First-principles data

r2SCAN meta-GGA predicts that N on O's site in amorphous InGaZnO4 (at an O site originally bonded to Ga at 1.84 Å, Ga at 1.88 Å, Zn at 2.03 Å) (remark: a learned potential made the glass; not checked against measurements, and a related check on crystals missed; a single hole may be bound too weakly; one site in one model) has a (1+/0) defect level below the bottom of the conduction band of 0.80 eV, a (0/1-) defect level below the bottom of the conduction band of 0.62 eV, a (1+/0) defect level above the top of the valence band of 0.65 eV and a (0/1-) defect level above the top of the valence band of 0.83 eV.

DD-PBE0 predicts that an H at an O vacancy site in amorphous Ga Zn oxide with Ga and Zn in the atomic ratio 1:2 (mean over sites) (remark: a learned potential made the glass; not checked against measurements; some of its traps are shallow in r2SCAN, and may ionise in a larger cell) has a (1+/1-) defect level below the bottom of the conduction band of 0.11 eV and an E_CBM − ε(+1/-1), with any energy-lowering hop made in each charge state of 0.04 eV.

HSE06 hybrid DFT gives oxygen interstitial defect in amorphous In-Ga-Zn oxide of metal composition In:Ga:Zn = 5:1:3 (at a site where it rests at charge 0 as a peroxide ion, with O bonded to In at 2.15 Å, In at 2.15 Å, Ga at 2.33 Å, and O bonded to Ga at 1.91 Å, In at 2.51 Å) (remark: a learned potential made the glass; not checked against measurements, and a related check on crystals missed; a single hole may be bound too weakly; one site in one model) a (0/1-) defect level below the bottom of the conduction band of 0.39 eV, a (1-/2-) defect level below the bottom of the conduction band of 1.00 eV, a (0/1-) defect level above the top of the valence band of 1.84 eV and a (1-/2-) defect level above the top of the valence band of 1.23 eV.

HSE06 hybrid DFT gives one N atom replacing one O atom in amorphous In-Ga-Zn oxide (In:Ga:Zn atomic ratio 10:1:1) (at an O site originally bonded to Ga at 1.86 Å, In at 2.18 Å, In at 2.24 Å, In at 2.28 Å) (remark: a learned potential made the glass; not checked against measurements, and a related check on crystals missed; the RPA puts such levels lower in energy; one site in one model) a (1+/1-) defect level below the bottom of the conduction band of 0.87 eV.

HSE06 hybrid DFT gives one F atom replacing one O atom in amorphous In-Ga-Zn oxide (In:Ga:Zn atomic ratio 2:3:1) (at an O site originally bonded to Ga at 1.95 Å, Ga at 2.12 Å, In at 2.13 Å, In at 2.30 Å) (remark: a learned potential made the glass; not checked against measurements; one site in one model) a (1+/1-) defect level below the bottom of the conduction band of -0.43 eV.

DD-PBE0 gives interstitial O in amorphous In-Ga oxide (In:Ga = 2:1) (at a site where it rests at charge 0 as a peroxide ion, with O bonded to Ga at 1.98 Å, In at 2.26 Å, and O bonded to In at 2.22 Å, In at 2.24 Å) (remark: a learned potential made the glass; not checked against measurements, and a related check on crystals missed; a single hole may be bound too weakly; one site in one model) a (0/1-) defect level below the bottom of the conduction band of 0.66 eV, a (1-/2-) defect level below the bottom of the conduction band of 1.51 eV, a (0/1-) defect level above the top of the valence band of 2.51 eV and a (1-/2-) defect level above the top of the valence band of 1.66 eV.

DD-PBE0 gives one F atom replacing one O atom in amorphous In-Ga-Zn oxide (In:Ga:Zn atomic ratio 3:2:1) (mean over sites) (remark: a learned potential made the glass; not checked against measurements; some of its traps are shallow in r2SCAN, and may ionise in a larger cell) a (1+/1-) defect level below the bottom of the conduction band of -0.51 eV.

DD-PBE0 gives amorphous In2O3 containing an H_i defect (mean over sites) (remark: a learned potential made the glass; not checked against measurements; some of its traps are shallow in r2SCAN, and may ionise in a larger cell) a (1+/1-) defect level below the bottom of the conduction band of -0.84 eV and an E_CBM − ε(+1/-1), with any energy-lowering hop made in each charge state of -0.84 eV.